Calculated properties

formula & symmetry & case & method & remark & result & lab value \\
\hline
Sb$_2$Ga$_2$AlN$_5$ & R3m & - & DFT (r2SCAN) & - & calculated band gap 0.00 eV & - \\
NiCu$_5$Pt$_2$ & I4/mmm & +1% biaxial strain in the (100) plane & hybrid DFT (HSE06) & doubtful: the average over energy may be far from the value at the Fermi level itself, and can even change the other way & mean density of states in a window of roughly ±0.2 eV centred on E$_F$ 0.359 states/eV per atom & - \\
VBaO$_2$ & R$\bar{3}$m & - & LAK & not the ground state & mean density of states in a window of roughly ±0.2 eV centred on E$_F$ 0.953 states/eV per atom; average electron speed at the Fermi level 0.572 10⁵ m/s; spin polarisation near the Fermi level 90.89 %; maximum site-projected spin moment 2.462 μB & - \\
PdV & P4/mmm & - & vdW-DF3-opt1 & - & mean density of states in a window of roughly ±0.2 eV centred on E$_F$ 0.945 states/eV per atom; average electron speed at the Fermi level 3.903 10⁵ m/s; isotropically averaged Drude plasma energy 5.633 eV; in-plane Drude plasma frequency 5.634 eV; intraband plasma frequency ω$_p$ (E ∥ c) 5.629 eV; directionally averaged resistivity–mean free path product 7.045 10⁻¹⁶ Ω m² & - \\
Y$_4$S$_3$O$_4$ & Amm2 & - & r2SCAN+D3(BJ) & - & electron effective mass m* 0.37 m₀ & - \\
PdCoZr$_4$ & P4/mmm & - & TM & doubtful: it includes the strain energy of another functional's geometry & heat of formation -0.32 eV/atom & - \\
W$_2$CaBaS$_8$ & I$\bar{4}$ & - & r2SCAN+D3(BJ) & - & average electronic part of the relative permittivity 5.826; long-wavelength refractive index n$_∞$ averaged over polarisation directions 2.414 & - \\
BaZrO$_3$ (BZO) & I4/mcm & - & HSE06+BSE & - & refractive index at 589 nm including excitonic effects 2.236 & - \\
Nb$_2$O$_5$ (niobium(V) oxide) & C2/m & +3% uniaxial strain along [001] & DFT (r2SCAN) & - & lowest zone-centre optic mode frequency (negative when imaginary) 86.71 cm⁻¹; average electronic part of the relative permittivity 3.917; long-wavelength refractive index n$_∞$ averaged over polarisation directions 1.979 & unstrained Nb2O5 (B, C2/c): refractive index = 2.64 (at 632.8 nm) \\
CrZnF$_6$ & R$\bar{3}$ & -2.4% uniaxial strain along [0001] & DFT (r2SCAN) & - & lowest zone-centre optic mode frequency (negative when imaginary) 124.5 cm⁻¹ & - \\
Pb3 S1 Se1 Te1 & No. 156 & - & DFT (PBEsol) & - & electron effective mass m* 0.36 m₀ & - \\
V3PtB4 & Pmmm & - & DFT (PBEsol) & - & mean density of states in a window of roughly ±0.2 eV centred on E$_F$ 0.804 states/eV per atom; G$_{VRH}$ 158.9 GPa; modulus of elasticity (Hill average) 401.4 GPa; Poisson's ratio (Hill) 0.263; isotropic aggregate V$_P$ 7.512 km s⁻¹; isotropic aggregate V$_S$ 4.258 km s⁻¹ & - \\